Calculated properties

According to PBE0-D3(BJ)/SMD//B3LYP-D4 with no outer waters, the aqueous conversion of [Zn(C6H15NO3)(H2O)2]²⁺ (distorted octahedral, singlet, ligand bound by 3 alcohol OH and 1 amine N, protonated at coordinated alcohol O ×3) to [Zn(C6H15NO3)(H2O)]²⁺ (trigonal bipyramidal, singlet, ligand bound by 3 alcohol OH and 1 amine N, protonated at coordinated alcohol O ×3) (balanced by liquid water; ligand, in any protonation state: triethanolamine) (remark: not checked against measurements) has a ΔG° at 25 °C of 1.6 kJ mol⁻¹.
At the PBE0-D3(BJ)/SMD//B3LYP-D4 with no outer waters level, the aqueous conversion of [Mn(C2H7NO)(OH)(H2O)3]⁺ (octahedral, sextet, ligand bound by 1 alcohol OH and 1 amine N, protonated at coordinated alcohol O) to [Mn(C2H7NO)(OH)(H2O)2]⁺ (trigonal bipyramidal, sextet, ligand bound by 1 alcohol OH and 1 amine N, protonated at coordinated alcohol O) (balanced by liquid water; ligand, in any protonation state: ethanolamine) (remark: not checked against measurements) shows a ΔG° at 25 °C of -5.2 kJ mol⁻¹.
According to LC-ωPBE-D3(BJ)/SMD//B3LYP-D4 with no outer waters, the aqueous conversion of [La(C2H5O7P2)(H2O)5] (distorted dodecahedral, singlet, ligand bound by 3 phosphoryl O, protonated at alcohol O and phosphoryl O) to [La(C2H5O7P2)(H2O)7] (tricapped trigonal prismatic, singlet, ligand bound by 2 phosphoryl O, protonated at alcohol O and phosphoryl O) (balanced by liquid water; ligand, in any protonation state: 1-hydroxyethane-1,1-diphosphonate) (remark: not checked against measurements) has a ΔG° at 25 °C of 21.4 kJ mol⁻¹.
According to LC-ωPBE-D3(BJ)/SMD//B3LYP-D4 with no outer waters, the aqueous conversion of [Al(C10H13N2O8)(H2O)] (octahedral, singlet, ligand bound by 2 amine N and 3 carboxyl O, protonated at carboxyl O) to [Al(C10H13N2O8)] (octahedral, singlet, ligand bound by 2 amine N and 4 carboxyl O, protonated at carboxyl O) (balanced by liquid water; ligand, in any protonation state: ethylenediaminetetraacetate) (remark: not checked against measurements) has a ΔG° at 25 °C of -2.3 kJ mol⁻¹.
At the ωB97M-V/SMD//B3LYP-D4 with 12 explicit outer waters and a learned potential's vibrations level, the aqueous conversion of [Hf(C2H4NO2)(OH)2(H2O)3]⁺ (pentagonal bipyramidal, singlet, ligand bound by 1 amine N and 1 carboxyl O) to [Hf(C2H5NO2)(OH)3(H2O)2]⁺ (octahedral, singlet, ligand bound by 1 carboxyl O, protonated at amine N) (balanced by liquid water; ligand, in any protonation state: glycinate) (remark: not checked against measurements; unsure by about 10 kJ/mol) shows a ΔG° at 25 °C of 34.0 kJ mol⁻¹.
According to PBE0-D3(BJ)/SMD//B3LYP-D4 with no outer waters, the aqueous conversion of [Ta(C2O4)3(H2O)2]⁻ (dodecahedral, singlet, ligand bound by 6 carboxyl O) to [Ta(C2HO4)(C2O4)2(OH)(H2O)]⁻ (pentagonal bipyramidal, singlet, ligand bound by 5 carboxyl O, protonated at carboxyl O) (balanced by liquid water; ligand, in any protonation state: oxalate) (remark: not checked against measurements) has a ΔG° at 25 °C of 3.4 kJ mol⁻¹.
According to LC-ωPBE-D3(BJ)/SMD//B3LYP-D4 with no outer waters, the aqueous conversion of [TiO(C3H3O4)(H2O)3]⁺ (distorted octahedral, singlet, ligand bound by 2 carboxyl O, protonated at carboxyl O) to [Ti(C3H2O4)(OH)(H2O)3]⁺ (octahedral, singlet, ligand bound by 2 carboxyl O) (balanced by liquid water; ligand, in any protonation state: malonate) (remark: not checked against measurements) has a ΔG° at 25 °C of 12.5 kJ mol⁻¹.
According to ωB97M-V/SMD//B3LYP-D4 with 12 explicit outer waters and a learned potential's vibrations, the aqueous conversion of [Ru(C2H7NO)2(H2O)2]²⁺ (octahedral, singlet, ligand bound by 2 alcohol OH and 2 amine N, protonated at coordinated alcohol O ×2) to [Ru(C2H7NO)2(H2O)4]²⁺ (octahedral, singlet, ligand bound by 2 amine N, protonated at alcohol O ×2) (balanced by liquid water; ligand, in any protonation state: ethanolamine) (remark: not checked against measurements; unsure by about 10 kJ/mol) has a ΔG° at 25 °C of 18.0 kJ mol⁻¹.
At the PBE0-D3(BJ)/SMD//B3LYP-D4 with no outer waters level, the aqueous conversion of [Zr(H3SiO4)2(H2O)6]²⁺ (dodecahedral, singlet, ligand bound by 2 O, protonated at O ×6) to [Zr(H3SiO4)2(H2O)4]²⁺ (octahedral, singlet, ligand bound by 2 O, protonated at O ×6) (balanced by liquid water; ligand, in any protonation state: silicate) (remark: not checked against measurements) shows a ΔG° at 25 °C of -11.3 kJ mol⁻¹.
At the ωB97M-V/SMD//B3LYP-D4 with 12 explicit outer waters and a learned potential's vibrations level, the aqueous conversion of [Fe(C6H6NO6)(H2O)2] (octahedral, sextet, ligand bound by 1 amine N and 3 carboxyl O) to [Fe(C6H6NO6)(H2O)3] (capped octahedral, sextet, ligand bound by 1 amine N and 3 carboxyl O) (balanced by liquid water; ligand, in any protonation state: nitrilotriacetate) (remark: not checked against measurements; unsure by about 10 kJ/mol) shows a ΔG° at 25 °C of 8.0 kJ mol⁻¹.
According to ωB97M-V/SMD//B3LYP-D4 with no outer waters, the aqueous conversion of [Ba(C4H4O6)(H2O)6] (distorted tricapped trigonal prismatic, singlet, ligand bound by 2 alcohol OH and 1 carboxyl O, protonated at coordinated alcohol O ×2) to [Ba(C4H4O6)(H2O)5] (dodecahedral, singlet, ligand bound by 2 alcohol OH and 1 carboxyl O, protonated at coordinated alcohol O ×2) (balanced by liquid water; ligand, in any protonation state: L-tartrate) (remark: not checked against measurements) has a ΔG° at 25 °C of -2.4 kJ mol⁻¹.
At the LC-ωPBE-D3(BJ)/SMD//B3LYP-D4 with no outer waters level, the aqueous conversion of [Sr(C2H7O7P2)(H2O)7]⁺ (capped square antiprismatic, singlet, ligand bound by 2 phosphoryl O, protonated at alcohol O and phosphoryl O ×3) to [Sr(C2H7O7P2)(H2O)6]⁺ (dodecahedral, singlet, ligand bound by 1 alcohol OH and 1 phosphoryl O, protonated at coordinated alcohol O and phosphoryl O ×3) (balanced by liquid water; ligand, in any protonation state: 1-hydroxyethane-1,1-diphosphonate) (remark: not checked against measurements) shows a ΔG° at 25 °C of -18.8 kJ mol⁻¹.
At the r2SCAN-D4/SMD//B3LYP-D4 with no outer waters level, the aqueous conversion of [Fe(C10H13N2O8)(H2O)] (distorted octahedral, sextet, ligand bound by 2 amine N and 3 carboxyl O, protonated at carboxyl O) to [Fe(C10H13N2O8)(H2O)] (pentagonal bipyramidal, sextet, ligand bound by 2 amine N and 4 carboxyl O, protonated at carboxyl O) (ligand, in any protonation state: ethylenediaminetetraacetate) (remark: not checked against measurements) shows a ΔG° at 25 °C of -9.8 kJ mol⁻¹.
According to LC-ωPBE-D3(BJ)/SMD//B3LYP-D4 with no outer waters, the aqueous conversion of [Ru(H2PO4)2(OH)(H2O)3] (octahedral, doublet, ligand bound by 2 phosphoryl O, protonated at phosphoryl O ×4) to [Ru(HPO4)(H2PO4)(H2O)4] (octahedral, doublet, ligand bound by 2 phosphoryl O, protonated at phosphoryl O ×3) (balanced by liquid water; ligand, in any protonation state: phosphate) (remark: not checked against measurements) has a ΔG° at 25 °C of 7.6 kJ mol⁻¹.
According to r2SCAN-D4/SMD//B3LYP-D4 with no outer waters, the aqueous conversion of [Hf(C2O4)2(OH)(H2O)2]⁻ (pentagonal bipyramidal, singlet, ligand bound by 4 carboxyl O) to [Hf(C2O4)2(OH)(H2O)]⁻ (octahedral, singlet, ligand bound by 4 carboxyl O) (balanced by liquid water; ligand, in any protonation state: oxalate) (remark: not checked against measurements) has a ΔG° at 25 °C of 20.8 kJ mol⁻¹.
At the r2SCAN-D4/SMD//B3LYP-D4 with no outer waters level, the aqueous conversion of [Ag(C10H12N2O8)(H2O)]³⁻ (roughly trigonal bipyramidal, singlet, ligand bound by 2 amine N and 2 carboxyl O) to [Ag(C10H12N2O8)]³⁻ (trigonal bipyramidal, singlet, ligand bound by 2 amine N and 3 carboxyl O) (balanced by liquid water; ligand, in any protonation state: ethylenediaminetetraacetate) (remark: not checked against measurements) shows a ΔG° at 25 °C of 2.7 kJ mol⁻¹.
According to PBE0-D3(BJ)/SMD//B3LYP-D4 with no outer waters, the aqueous conversion of [Ce(C2H5O7P2)(H2O)6] (dodecahedral, doublet, ligand bound by 2 phosphoryl O, protonated at alcohol O and phosphoryl O) to [Ce(C2H5O7P2)(H2O)7] (capped square antiprismatic, doublet, ligand bound by 2 phosphoryl O, protonated at alcohol O and phosphoryl O) (balanced by liquid water; ligand, in any protonation state: 1-hydroxyethane-1,1-diphosphonate) (remark: not checked against measurements) has a ΔG° at 25 °C of 18.7 kJ mol⁻¹.
At the PBE0-D3(BJ)/SMD//B3LYP-D4 with no outer waters level, the aqueous conversion of [Co(C2H3O2)3(H2O)3]⁻ (octahedral, quartet, ligand bound by 3 carboxyl O) to [Co(C2H3O2)3(H2O)2]⁻ (octahedral, quartet, ligand bound by 4 carboxyl O) (balanced by liquid water; ligand, in any protonation state: acetate) (remark: not checked against measurements) shows a ΔG° at 25 °C of 0.6 kJ mol⁻¹.
At the ωB97M-V/SMD//B3LYP-D4 with 12 explicit outer waters and a learned potential's vibrations level, the aqueous conversion of [Hf(C5HF6O2)(OH)3(H2O)] (octahedral, singlet, ligand bound by 2 carbonyl O) to [Hf(C5HF6O2)(OH)3(H2O)2] (capped octahedral, singlet, ligand bound by 2 carbonyl O) (balanced by liquid water; ligand, in any protonation state: hexafluoroacetylacetonate) (remark: not checked against measurements; unsure by about 10 kJ/mol) shows a ΔG° at 25 °C of 9.0 kJ mol⁻¹.
According to r2SCAN-D4/SMD//B3LYP-D4 with no outer waters, the aqueous conversion of [TiO(C2H4NO2)2(OH)2]²⁻ (distorted octahedral, singlet, ligand bound by 2 amine N and 1 carboxyl O) to [TiO(C2H4NO2)2(OH)2]²⁻ (octahedral, singlet, ligand bound by 1 amine N and 2 carboxyl O) (ligand, in any protonation state: glycinate) (remark: not checked against measurements) has a ΔG° at 25 °C of -5.6 kJ mol⁻¹.
At the ωB97M-V/SMD//B3LYP-D4 with no outer waters level, the aqueous conversion of [Fe(C2O4)(OH)(H2O)3]⁻ (octahedral, quintet, ligand bound by 2 carboxyl O) to [Fe(C2O4)(OH)(H2O)2]⁻ (trigonal bipyramidal, quintet, ligand bound by 2 carboxyl O) (balanced by liquid water; ligand, in any protonation state: oxalate) (remark: not checked against measurements) shows a ΔG° at 25 °C of -2.7 kJ mol⁻¹.
According to PBE0-D3(BJ)/SMD//B3LYP-D4 with no outer waters, the aqueous conversion of [Bi(C2H3O2)2(H2O)5]⁺ (distorted dodecahedral, singlet, ligand bound by 3 carboxyl O) to [Bi(C2H3O2)2(H2O)3]⁺ (capped trigonal prismatic, singlet, ligand bound by 4 carboxyl O) (balanced by liquid water; ligand, in any protonation state: acetate) (remark: not checked against measurements) has a ΔG° at 25 °C of -16.7 kJ mol⁻¹.
According to LC-ωPBE-D3(BJ)/SMD//B3LYP-D4 with no outer waters, the aqueous conversion of [Ge(C4H3O5)(OH)3]²⁻ (trigonal bipyramidal, singlet, ligand bound by 1 alcohol O and 1 carboxyl O) to [Ge(C4H3O5)(OH)3(H2O)]²⁻ (octahedral, singlet, ligand bound by 1 alcohol O and 1 carboxyl O) (balanced by liquid water; ligand, in any protonation state: L-malate) (remark: not checked against measurements) has a ΔG° at 25 °C of 28.5 kJ mol⁻¹.
At the r2SCAN-D4/SMD//B3LYP-D4 with no outer waters level, the aqueous conversion of [Cu(NH2OH)3]⁺ (trigonal planar, singlet, ligand bound by 3 amine N, protonated at O on N ×3) to [Cu(NH2OH)3]⁺ (T-shaped, singlet, ligand bound by 1 O on N and 2 amine N, protonated at O on N ×2 and amine N) (ligand, in any protonation state: hydroxylamine) (remark: not checked against measurements) shows a ΔG° at 25 °C of -0.9 kJ mol⁻¹.